Within DFT (r2SCAN), Ca3N2 (R-3c) is found to have a centre of the most intense infrared absorption band of 327 cm-1, an integrated intensity of the strongest infrared absorption band of 2064 km/mol, an IR intensity summed over all modes of 4894 km/mol and a maximum polar LO phonon wavenumber of 522 cm-1.
Within DFT (r2SCAN), vuagnatite (AlCaHO$_{5}$Si) is found to have an elastic tensor component C$_{11}$ of 280 GPa, an elastic tensor component C$_{12}$ of 59.9 GPa, an elastic tensor component C$_{13}$ of 89.4 GPa, an elastic tensor component C$_{22}$ of 248 GPa, an elastic tensor component C$_{23}$ of 84.9 GPa and an elastic tensor component C$_{33}$ of 346 GPa.
Within DFT (r2SCAN), Rb3Al2(PO4)3 (Cmc21) is found to have a ΔH$_{f}$ of -2.72 eV atom⁻¹.
Holes in K2PdBr4 (P4/mmm) was studied in r2SCAN with spin–orbit coupling (remark: The undoped crystal's own electrons and holes change the coefficient by 10 μV/K or more up to 10¹⁸ per cm³ at 900 K, and the second set's often at heavier doping and lower temperature too. Those values hang on the gap, and on giving electrons and holes the same relaxation time. r2SCAN usually makes a gap too narrow. HSE06 gives these bands a gap of 2.42 eV), where its largest ratio of power factor to scattering time at 300 K equals 8.8 ×10¹⁰ W/(m K² s), its largest ratio of power factor to scattering time at 600 K equals 15 ×10¹⁰ W/(m K² s) and its largest ratio of power factor to scattering time at 900 K equals 15 ×10¹⁰ W/(m K² s).